Computed values

* Ag2 Co5 Cu1 (space group No. 156), Au substituting for Ag (next to 6 Ag and 6 Co), 25% Au-doped: PBEsol+DMFT largest long-lived d-shell local moment in the paramagnetic state 1.442 μB, maximum instantaneous local moment of a d shell 1.812 μB
* N2 Ti1 V2 W1 (space group No. 44), (010) facet, 8.4 Å thin film: r²SCAN+SOC theoretical Eg 0.00 eV
* CeFeSi (space group P4/nmm): SCAN DOS near EF (about ±0.4 eV) 1.173 states/eV per atom, spin polarisation near the Fermi level 49.16 %, highest spin magnetic moment among all atomic sites 0.546 μB
* Ag1 Co3 Cu2 (space group No. 156), (11-20) facet, 5.1 Å thin film: DFT (r2SCAN) E_vac − EF 4.33 eV
* Mg2 S1 Te1 (space group No. 122), neutral interstitial S, 32-atom supercell, elemental reference states: SG4 defect formation enthalpy ΔHf 0.55 eV
* Ag2 Al1 Zn5 (space group No. 139), neutral Zn vacancy (next to 4 Ag and 8 Zn), 32 atoms/cell: DFT (r2SCAN) mean outward NN displacement Δr around the defect -0.027 Å, greatest distance moved by any host atom 0.064 Å
* Ti17MoSi6C6 (space group Amm2): WC DOS near EF (about ±0.4 eV) 0.597 states/eV per atom
* MgIn2Ga (space group I-4m2): optB88-vdW DOS near EF (about ±0.2 eV) 0.378 states/eV per atom, average Fermi velocity 12.58 10⁵ m/s
* Co3 Ni2 O8 (space group No. 12), neutral Ni vacancy, 26 atoms/cell: DFT (r2SCAN) (remark: doubtful) DOS near EF (about ±0.4 eV) 0.382 states/eV per atom, spin polarisation near the Fermi level -21.83 %, net μ_spin per cell 8.739 μB, highest spin magnetic moment among all atomic sites 1.484 μB
* Al4 Ir2 La1 Pd1 (space group No. 166), (10-10) facet, 6.1 Å thin film: r²SCAN+SOC E_vac − EF 3.43 eV
* CaSn2S5 (space group Pmmn): optB88-vdW theoretical Eg 1.18 eV
* Co7Cu (space group R-3m): DFT (r2SCAN) a-axis length 2.480 Å, cell length c 49.06 Å
* Ta2Te3, sheet: DFT-PBEsol E_vac − EF 4.34 eV
* Fe2 Nb1 (space group No. 227): DFT-PBEsol a-axis length 6.689 Å
* Pb8 S5 Se3 (space group No. 6), neutral Pb on the S site (site 1 of 5), 32-atom supercell, elemental reference states: DFT (r2SCAN) defect formation enthalpy ΔHf 3.37 eV
* Hg4 Po1 Te3 (space group No. 221): SCAN (remark: doubtful: it includes the strain energy of another functional's geometry) E_form -0.02 eV per atom
* BaHfAs2 (space group P63/mmc), neutral Hf vacancy, 32-atom cell, from the pure elements: r²SCAN+D3(BJ)+SOC (remark: doubtful: it includes the strain energy of another functional's geometry) defect formation enthalpy ΔHf 6.08 eV
* CdI2-type hafnium disulphide, nanosheet, layer count 3: DFT (LDA) hole effective mass (harmonic mean over directions) 0.247 mₑ
* Br6 Cr1 Cs2 Li1 (space group No. 164), (10-10) facet, 12.9 Å thin film: DFT (r2SCAN) IP 5.83 eV
* perovskite KTO, Cr substituting for Ta, 25% Cr-doped: PBEsol+SOC (remark: doubtful) theoretical largest energy gap near the Fermi level 0.972 eV; vs experimental value: KTaO3 (Pm-3m): band gap = 3.6 eV (n-type)
* Ag5 Cu1 Sr6 Zn6 (space group No. 189): PET-OMat-S (machine-learned potential) E_form -0.21 eV per atom
* As2 Ba1 Cu6 (space group No. 123), Ge substituting for As, 25% Ge-doped: DFT (r2SCAN) a-axis length 4.161 Å, cell length c 8.816 Å, ⟨d⟩ from the doped site to its 5 NNs 2.440 Å, relative change in volume per atom 0.237 %
* Mo1 V11 (space group No. 71): AM05 DOS near EF (about ±0.4 eV) 1.544 states/eV per atom
* Pb8 Se3 Te5 (space group No. 10), Sb substituting for Te (site 1 of 3), 1 out of 10: DFT-PBEsol (remark: doubtful) substitutional energy 1.25 eV